{"compound": "Mg₃Y₃IrPt₂", "space_group": "P31m", "system": "neutral Nᵢ defect, 27-atom host supercell", "method": "r2SCAN+rVV10", "density of states within about 0.4 eV of the Fermi level [states/eV per atom]": 0.535}
{"compound": "Ru₆GaGe", "space_group": "P6̄m2", "method": "rev-vdW-DF2", "energy of formation [eV/atom]": 0.1}
{"compound": "LiCaCoH₆ (110) surface", "space_group": "F4̄3m", "system": "slab thickness = 4.7 Å", "method": "LDA", "electron affinity [eV]": 2.7}
{"compound": "Rh2NiInC", "space_group": "P4/mmm", "system": "neutral In vacancy, 30-atom cell, from the pure elements", "method": "r2SCAN", "defect formation energy [eV]": 1.7}